r²SCAN+D4 gives C2NS2Cl3 (#2) (element: Cl) a main component Vzz of the chlorine EFG tensor of 37.76 10²¹ V/m², a Cl quadrupolar asymmetry parameter ηQ of 0.32, a magnitude of the quadrupole coupling constant (QCC) of ³⁵Cl of 74.59 MHz and a NQR frequency ν(³⁵Cl) of 37.91 MHz.

r²SCAN+U predicts that CoCl3O6 (#2) (element: Cl) has a main component Vzz of the chlorine EFG tensor of 30.02 10²¹ V/m², a Cl quadrupolar asymmetry parameter ηQ of 0.97, a magnitude of the quadrupole coupling constant (QCC) of ³⁵Cl of 59.30 MHz and a NQR frequency ν(³⁵Cl) of 33.97 MHz.